At the r2SCAN level, the Mo-doped (11-23)[1-100] symmetric tilt GB in hcp Ru (solute coverage of one atom per 0.83 nm²) (remark: not checked against measurements; the host has moments that may be an artifact) shows a FS segregation energy with the solute in its most stable site on either fracture surface, substitutional site in bulk Ru as zero (negative = bound) of -0.29 eV. According to r2SCAN, Ta segregated to the coincidence interface between Ru(0001) and TiN(001) (one solute atom per 1.01 nm², with TiN strained 3.1% and -0.2% to fit a 16:11 surface-cell match at 4.3° rotation) (remark: not checked against measurements; an idealized interface, with no sites tried inside the TiN) has a surface segregation energy, substitutional solute in bulk Ru to the Ru fracture surface, negative if bound of -0.53 eV.